Computed values

We ran PBEsol on Al2C (space group P-3m1) and found that its density of states within about 0.2 eV of the Fermi energy is 0.149 states/eV per atom, its direction-averaged ωp is 4.523 eV, its bare in-plane plasma frequency ωp,ab is 4.356 eV, its ħω_p,c is 4.839 eV, its orientationally averaged ρλ figure of merit is 20.54 10⁻¹⁶ Ω m² and its product of resistivity and electron mean free path in the ab plane is 24.15 10⁻¹⁶ Ω m².